Compound	Symmetry	Case	Functional	Semilocal ionization energy [eV]	χ (semilocal DFT) [eV]
Mg5O4(OH)F	P-3m1	(0001) surface, against: CdTe	r2SCAN+rVV10	8.95	7.07